First-principles data

compound & symmetry & functional & remark & formation energy referenced to the Cmcm phases of KCuHfS3 and KAgHfS3 [meV per atom] \\
\hline
orthorhombic AgCuHf2K2S6 & Amm2 & vdW-DF-C09 & doubtful: it includes the strain energy of another functional's geometry & 2.193 \\